DFT results

Vanadium at the boron position in BN in F-43m, No. 216 (charge -1, spin 3/2, about C3v symmetry, nucleus: B with 4 N at 1.50 to 1.58 Å, 2.64 Å from the atom with the most spin, mean of 3 alike) was studied in r2SCAN on HSE06 geometries, where its ¹¹B quadrupolar coupling constant C<sub>Q</sub> equals -0.56 MHz and its local spin population from Voronoi analysis equals 0.031 electrons.
gaseous LaEt2(OH) (name: diethyl(hydroxo)lanthanum) was studied in r2SCAN-D4//ωB97X-D3(BJ) (remark: not checked against measurements), where its vertical ionization potential equals 7.08 eV, its adiabatic ionisation energy to the rearranged cation equals 6.33 eV, its electron affinity E(optimized neutral) − E(optimized anion) equals 0.35 eV and its vertical electron detachment energy of the anion equals 0.56 eV.